Computed values

Hf2Cd [I4/mmm] was studied in DFT (PBEsol), where its cell volume per atom equals 21 Å3/atom.

wurtzite Si0.5Ge0.5 [P6_3mc] ((0001) biaxial strain, ε = +3.6%) was studied in DFT-LDA, where its cell volume per atom equals 22 Å3/atom.

Within DFT-LDA, chalcopyrite LiInTe2 is found to have a cell volume per atom of 31 Å3/atom.

ordered ZnS0.5Te0.5 [R3m] (uniaxial strain ε = -1.5% along [0001]) was studied in PBE+U, where its cell volume per atom equals 24 Å3/atom.